Compound, Symmetry, Case, Method, Remark, Result, measured
hafnium(IV) sulfide (HfS2), P63mc, -, r2SCAN+D3(BJ), -, crystal density 5.985 g cm⁻³; mean nearest-neighbour distance 2.534 Å; a 3.622 Å; average nearest-neighbor distance at the 6-coordinate Hf site 2.534 Å, "HfS2 (hexagonal, P-3m1): density = 6.03 g/cm³ (theoretical density)"
SnPTe3, P21/c, -, PBE, -, crystal density 5.451 g cm⁻³; mean nearest-neighbour distance 2.568 Å; a 7.477 Å; unit-cell parameter b 8.155 Å; lattice constant c 12.98 Å; angle between the a and c axes of the conventional cell 124.9 °, SnPTe3 (phase not stated): density = 6.18 g/cm³
SnBr2, P-3m1, -, rev-vdW-DF2, -, crystal density 4.533 g cm⁻³; mean nearest-neighbour distance 3.013 Å; a 4.323 Å; lattice constant c 6.304 Å; average nearest-neighbor distance at the 4-coordinate Sn site 3.013 Å, SnBr2 (Pnma): density = 4.92 g/cm³
PbMgSSe, Pmm2, -, r²SCAN, -, crystal density 4.675 g cm⁻³; mean nearest-neighbour distance 2.603 Å; a 4.228 Å; unit-cell parameter b 4.476 Å; lattice constant c 6.429 Å; average nearest-neighbor distance at the 4-coordinate Mg site 2.541 Å, -
NbMnCoTl, F-43m, -, PBEsol, not the ground state, crystal density 11.51 g cm⁻³; mean nearest-neighbour distance 2.681 Å; a 6.191 Å; average nearest-neighbor distance at the 8-coordinate Tl site 2.681 Å, -
CuGaSTe, Pmm2, -, PBEsol, -, crystal density 5.414 g cm⁻³; mean nearest-neighbour distance 2.373 Å, -
TaNb2C3, C2/m, C2/m order with 39% unlike pairs, r²SCAN, -, crystal density 9.965 g cm⁻³; mean nearest-neighbour distance 2.233 Å; a 11.98 Å; unit-cell parameter b 3.107 Å; lattice constant c 7.591 Å; angle between the a and c axes of the conventional cell 108.1 °, -
Rb2HCl, P4/mbm, -, PBE, -, crystal density 2.892 g cm⁻³; mean nearest-neighbour distance 3.063 Å; a 7.823 Å; lattice constant c 3.892 Å; average nearest-neighbor distance at the 2-coordinate Rb site 2.942 Å, -
Nb2Cu, P4/mmm, -, PBEsol, -, crystal density 7.887 g cm⁻³; mean nearest-neighbour distance 2.574 Å; a 4.159 Å; lattice constant c 3.036 Å; average nearest-neighbor distance at the 4-coordinate Nb site 2.574 Å, -
Hf5NbC2N4, P-3m1, -, PBEsol, -, crystal density 12.91 g cm⁻³; mean nearest-neighbour distance 2.241 Å; a 3.188 Å; lattice constant c 15.57 Å; average nearest-neighbor distance at the 6-coordinate Nb site 2.244 Å, -
Cs3RbLi2In2Br12, R3m, -, r²SCAN, -, crystal density 4.251 g cm⁻³; mean nearest-neighbour distance 2.925 Å; a 7.704 Å; lattice constant c 38.45 Å; average nearest-neighbor distance at the 2-coordinate Br site 2.717 Å, -
Zn2GeTe3, P3m1, -, rev-vdW-DF2, -, crystal density 5.118 g cm⁻³; mean nearest-neighbour distance 2.691 Å; a 4.329 Å; lattice constant c 11.72 Å; average distance from the Te site to the atoms in its nearest-neighbour shell 2.715 Å, -
wurtzite AlSb, P63mc, -, PBEsol, -, crystal density 4.242 g cm⁻³; mean nearest-neighbour distance 2.662 Å; a 4.338 Å; lattice constant c 7.145 Å; average nearest-neighbor distance at the 4-coordinate Sb site 2.664 Å, AlSb (F-43m): density = 4.26 g/cm³ (300 K)
Pb4C3Ge, Amm2, -, PBEsol, -, crystal density 9.026 g cm⁻³; mean nearest-neighbour distance 2.354 Å; a 3.838 Å; unit-cell parameter b 7.953 Å; lattice constant c 11.30 Å; average distance from the Pb site to the atoms in its nearest-neighbour shell 2.356 Å, -
MgPtO2, R-3m, -, PBE, -, crystal density 9.418 g cm⁻³; mean nearest-neighbour distance 2.174 Å; a 3.124 Å; lattice constant c 15.73 Å; average nearest-neighbor distance at the 6-coordinate Pt site 2.361 Å, -
GeZnO2, Pmma, -, rVV10, -, crystal density 4.504 g cm⁻³; mean nearest-neighbour distance 2.047 Å; a 5.404 Å; unit-cell parameter b 5.445 Å; lattice constant c 4.260 Å; average nearest-neighbor distance at the 4-coordinate Ge site 2.120 Å, -